Calculated properties

PBEsol with a finer k-mesh on r2SCAN+rVV10 geometries predicts that an MFM capacitor at V = 0 (film: Pca21 Hf$_{0.5}$Zr$_{0.5}$O$_2$ (001), both electrodes: TiN (111) with Ti termination) (8 cation planes thick, ordered alloy, rock-salt TiN strained to fit the film, abrupt single-domain model, polarization counted from cubic fluorite, polarized from bottom to top, with one added H atom in the top electrode, one per 79 Å², neutral cell) (remark: not checked against measurements; the film became distorted at an interface) has a defect formation energy of the additional H, from H$_2$ at 0 K, without corrections of 1.91 eV.

PBEsol with a finer k-mesh on r2SCAN+rVV10 geometries predicts that a short-circuited W(110)/Hf$_{0.5}$Zr$_{0.5}$O$_2$(001)/W(110) capacitor with a polar Pca2_1 film (8 cation planes thick, ordered alloy, bcc W strained to fit the film, abrupt single-domain model, polarization counted from cubic fluorite, polarized from bottom to top, with one added H atom between cation planes 7 and 8 from the bottom, one per 79 Å², neutral cell) (remark: not checked against measurements) has a defect formation energy of the additional H, from H$_2$ at 0 K, without corrections of 0.58 eV.